Computed values

In experiments on GaSe (phase not stated), the smallest direct gap is 2.13 eV (single crystal, 10 K, direct, at zone centre, n=1 exciton energy plus binding energy, excitonic reflection spectrum). rev-vdW-DF2 gives GaSe in C2/m a calculated smallest direct gap of 1.021 eV. r2SCAN gives BiNiTe in Pmn21 a density of states within about 0.2 eV of the Fermi energy of 0.587 states/eV per atom. r2SCAN predicts that Al4PtCuMo8Nb2 in Cm has a V/N of 15.4 A^3/atom. Experiment gives undoped TiCaO3 (Pnma) a band gap of 3.4 eV (ceramic, approximate). HSE06 predicts that a substitutional arsenic impurity at the oxygen site (As(O)) (4-fold site) in TiCaO3 in Imma (1 out of 24) has a calculated widest gap in the density of states around E_F of 1.484 eV, a calculated energy separation between the highest filled and lowest empty states of 1.484 eV, a cell spin magnetic moment of 1 μ_B and a highest spin magnetic moment among all atomic sites of 0.386 μ_B. PET-OMat-S (machine-learned potential) gives Ag2IrY3 in P-3m1 a V/N of 22.5 A^3/atom. BEEF-vdW predicts that Ga substituting for Pt in Sr2PtPd3 in R-3m (1 in 4) has a density of states within about 0.4 eV of the Fermi energy of 0.443 states/eV per atom. r2SCAN+D3(BJ)-ATM gives a substitutional phosphorus impurity at the oxygen site (P(O)) in Zn2CdMgO4 in I-4 (1 out of 16) (remark: doubtful: it includes the strain energy of another functional's geometry) an energy of substitution of 5.17 eV. r2SCAN predicts that the (100) surface of RbNa2NiO2 in I4/mmm (4.6 Å film) has a calculated E_gap of 0.25 eV.